Simulation summary

SCAN+rVV10 gives a rhombohedral ordered ScP0.5As0.5(11-20) slab in R-3m (7.5 Å slab) an electron work function of 4.3 eV.

DFT-HSE06 predicts that the P_i (q = 0) defect in trigonal Al2GaN2P in P3m1 (24-atom cell, μ_i = μ_i(pure element)) (remark: doubtful: it includes the strain energy of another functional's geometry) has an energy of formation of 4.2 eV.